Computed values

rSCAN predicts that MgZnCd<sub>2</sub>Te<sub>4</sub> in Pmm2, No. 25 (1 + 1 superlattice) (remark: doubtful: it includes the strain energy of another functional's geometry) has a ΔH<sub>f</sub> of -0.7 eV per atom.

MACE-MPA-0 (machine-learned potential) predicts that TaVNb<sub>2</sub>C<sub>2</sub>N<sub>2</sub> in Pm, No. 6 (2 + 2 superlattice) has a ΔH<sub>f</sub> of -0.6 eV per atom.

DFT (r2SCAN) gives HgZnSeS in P3m1, No. 156 a ΔH<sub>f</sub> of -0.5 eV per atom.

PET-OMat-S (machine-learned potential) gives MnCdSn<sub>2</sub>N<sub>2</sub>P<sub>2</sub> in P3m1, No. 156 (2 + 2 superlattice) a ΔH<sub>f</sub> of 0.2 eV per atom.

DFT-PBE predicts that Cd<sub>3</sub>ZnS<sub>2</sub>TeSe in Pm, No. 6 (3 + 3 superlattice) has a ΔH<sub>f</sub> of -0.5 eV per atom.

SCAN gives an ultrathin sheet of GeC (remark: doubtful: it includes the strain energy of another functional's geometry) a ΔH<sub>f</sub> of 0.9 eV per atom.

DFT-PBE predicts that Mg<sub>2</sub>Zn<sub>2</sub>SSe<sub>2</sub>Te in P-42<sub>1</sub>m, No. 113 (2 + 2 superlattice) has a ΔH<sub>f</sub> of -0.9 eV per atom.

SevenNet-l3i5 (machine-learned potential) predicts that MnFeCo<sub>2</sub>Pd<sub>2</sub>Ni<sub>2</sub> in Pmmm, No. 47 (1 + 1 superlattice) has a ΔH<sub>f</sub> of 0.0 eV per atom.

DFT-PBE predicts that SbTaC<sub>2</sub> in P6<sub>3</sub>mc, No. 186 (remark: doubtful: it includes the strain energy of another functional's geometry) has a ΔH<sub>f</sub> of 0.6 eV per atom.

MACE-MPA-0 (machine-learned potential) predicts that In<sub>2</sub>NaLiO<sub>2</sub> in P4/mmm, No. 123 (1 + 1 superlattice) has a ΔH<sub>f</sub> of -1.1 eV per atom.

DFT (r2SCAN) gives HfZr<sub>2</sub>MoC<sub>2</sub>N<sub>2</sub> in Pm, No. 6 (2 + 2 superlattice) a ΔH<sub>f</sub> of -0.9 eV per atom.

DFT (LDA) gives CdNiS<sub>2</sub> in P3m1, No. 156 (remark: doubtful: it relaxed to a cell whose proportions differ from the given one's by over 8%) a ΔH<sub>f</sub> of -0.4 eV per atom.